Calculated properties

crystal; case; method; remark; result
wurtzite AlN with Ca on 8.33% of the cation sites and O on 8.33% of the anion sites; stress-free, one quasi-random Al44Ca4N44O4 cell; PBEsol; the same calculation in HSE06 missed its lab check; computed band gap Eg (counting any defect levels) 3.17 eV
amorphous phase of In-Ga-Zn-O with 1:2:1 cation stoichiometry; "Ga atom (bonded to 4 O; 3.42 Å from the defect) at an O vacancy holding two H (charge +2; as one H on metal and a hydroxyl; the missing O was bonded to 2 In, 1 Ga and 1 Zn; nearest metals Zn at 2.0 Å, Ga at 2.1 Å, In at 2.5 Å, In at 2.9 Å and Ga at 3.2 Å)"; r2SCAN; "such values missed their lab check; a learned potential made the glass"; "⁷¹Ga quadrupole coupling constant (C_Q) 8.6 MHz; asymmetry ηQ of the quadrupole coupling tensor 0.61"
Co(CH3NC(CH2)NCH3)(Me-amd) adsorbed on Si-terminated CoSi2(111); Me-amd: N,N'-dimethylacetamidinate; rev-vdW-DF2; -; "shortest Co-Si distance (adsorbate Co, surface Si) 2.32 Å; shortest bond from adsorbate Co to surface Co 2.55 Å; shortest N-Si distance (adsorbate N, surface Si) 1.84 Å; shortest N-Co distance (adsorbate N, surface Co) 2.12 Å; maximum C-C bond length within the adsorbate 1.51 Å; longest cobalt-nitrogen bond length in the adsorbate 2.25 Å"
amorphous In-Ga-Zn oxide (In:Ga:Zn = 2:1:3); "O atom (bonded to 1 In, 2 Ga and 1 Zn; 2.90 Å from the defect) at an O vacancy (charge 0; the missing O was bonded to 2 In and 1 Zn; nearest metals Zn at 1.7 Å, In at 1.9 Å, In at 2.1 Å, In at 3.3 Å and Zn at 3.5 Å)"; r2SCAN; "not checked against measurements; a learned potential made the glass; it may ionize in a larger cell; with the core hole its sign may differ"; "initial-state O 1s core-level binding energy shift relative to the O average in the defect-free film 0.48 eV; ΔEB(O 1s, initial state) with respect to the same site in the defect-free cell 0.03 eV"
insertion reaction HfCl₄ + SiF₂ → Hf(SiClF₂)Cl₃ in the gas phase; -; ωB97X-D3(BJ); the bond is only partly broken in the product; "r_Hf–Cl (broken bond, product geometry) 2.69 Å; product Mayer bond order for the broken hafnium–chlorine bond 0.42; r(Hf–Si) for the bond formed in the product 2.65 Å; Mayer bond order (MBO) of the newly formed Hf–Si bond in the product 0.84; r(Si–Cl) for the bond formed in the product 2.19 Å; Mayer bond order (MBO) of the newly formed Si–Cl bond in the product 0.86"
OH-terminated α-cristobalite SiO₂(101) (4.9 single silanols/nm²); etch step (*O)3SiF + CH2F2(g) → (*O)2SiF2 + *OCH2F (CH2F2 breaking the Si-O back bond), 1.63 nm² cell; r²SCAN+rVV10; -; "Si-F separation at the saddle point (bond formed in the reaction) 1.68 Å; O-C separation at the saddle point (bond formed in the reaction) 2.32 Å; interatomic F-C distance in the activated complex (bond cleaved by the reaction) 2.37 Å; interatomic Si-O distance in the activated complex (bond cleaved by the reaction) 1.74 Å; lower bound on the barrier's imaginary frequency along the reaction coordinate at the transition state 177 cm-1"
surface reaction NH₂NH_ads → NHNH_ads + H_ads on TiN(100), N/Ti termination; -; harmonic transition-state theory on RPBE//rev-vdW-DF2; -; "log10 of the rate constant of the forward reaction in s⁻¹ at 200 °C 1.5; log10 of the rate constant of the forward reaction in s⁻¹ at 300 °C 3.4; log10 of the rate constant of the forward reaction in s⁻¹ at 400 °C 4.7; log10 of the reverse rate constant in s⁻¹ at 300 °C, per site at unit coverages 6.7"
MgCp2 adsorbed on AlN(0001), with NH2 on three in four of the top Al atoms and NH3 on the rest; coverage 1.00 per nm², intact; r²SCAN+rVV10; "not checked against measurements; the slab has an unscreened polarization field"; adsorption energy E_ads (negative = exothermic) -0.52 eV
gaseous InMe(OH); name: hydroxo(methyl)indium; ωB97X-D3(BJ); -; "E_ZPE 1.298 eV; lowest harmonic frequency 17 cm-1; max. harmonic vib. freq. 3906 cm-1"
Sr-Ti co-doped wurtzite GaN with 4.17% Sr and 4.17% Ti on the cation sites; stress-free, one quasi-random Ga44Sr2Ti2N48 cell, single domain; r²SCAN+rVV10; -; "piezoelectric tensor component e33 at fixed internal coordinates -0.89 C m⁻²; e33, ionic part 1.73 C m⁻²; frozen-ion elastic constant C33 430 GPa"
amorphous phase of In-Ga-Zn-O with 3:1:2 cation stoichiometry; "O atom (bonded to 3 In and 1 Zn; 2.37 Å from the defect) at interstitial H (charge +1; as a hydroxyl; nearest metals In at 2.6 Å, In at 2.6 Å, In at 2.7 Å, In at 3.1 Å and In at 3.3 Å)"; r2SCAN; "not checked against measurements; a learned potential made the glass; without the cell's charged background, about 0.2 eV higher per unit of positive charge; with the core hole its sign may differ"; "initial-state O 1s core-level binding energy shift relative to the O average in the defect-free film 0.36 eV; ΔEB(O 1s, initial state) with respect to the same site in the defect-free cell 0.08 eV"
Si₃N₄-covered Si(001); model's 3 Si atoms bonded to three Si and one N in the Si in a stack; PBEsol on HSE06 geometries; "atoms' shifts narrowly missed their lab check; one small model of the interface; the frozen core made Si's shifts 12% too large in test molecules"; "mean initial-state Si 2p core-level shift (CLS), referenced to the average BE inside the Si 0.26 eV; minimum Si 2p binding energy shift without final-state screening, measured from the average line inside the silicon 0.03 eV; maximum initial-state Si 2p core-level shift relative to the mean line inside the Si 0.52 eV"